Calculated properties

Compound, Space group, Case, measured, Theory, Result
AlHf₂Mn₂N₅, #160, "temperature: 300, grain: 20", -, "Boltzmann equation in PET-OMat, on a structure that the potential relaxed and DFT didn't", "mean width of the phonons, as a share of their frequency, at 300 K by the Boltzmann equation in a learned potential 8.12 %"
Ni₂Si, #189, -, -, G₀W₀@r2SCAN, lifetime of electrons at 2 eV by G0W0 9.6 fs; inelastic mean free path of electrons at 2 eV by G0W0 5.1 nm; inelastic mean free path of electrons at 5 eV by G0W0 2.0 nm; lifetime of holes at 2 eV by G0W0 3.8 fs; inelastic mean free path of holes at 2 eV by G0W0 0.4 nm
COs₇V₂, #164, -, -, r2SCAN meta-GGA, shear modulus 228 GPa; Young's modulus 570 GPa
RuBe3, I4/mmm, (211) surface, -, r2SCAN meta-GGA, work function 4.68 eV
CSi (101̄1), #164, -, CSi (phase not stated): mean surface energy = 2.8 J/m² (ceramic), r2SCAN meta-GGA, surface energy 2.93 J/m²
ordered K₀.₇₅Na₀.₂₅GaO₂, #29, -, -, r2SCAN meta-GGA, volume 14.5 Å³ per atom
AsS₂Tl, #9, -, -, r2SCAN meta-GGA, magnetic moment 0.00 μB per atom
MoO₆Sr₂V, #123, -, -, r2SCAN meta-GGA, magnetic moment 0.00 μB per atom